1. monoclinic Rb₂ZnCdOSe₂ [Cm]: r2SCAN mean distance from Cd to its nearest neighbour 2.120 Å, mean distance from Zn to its nearest neighbour 1.879 Å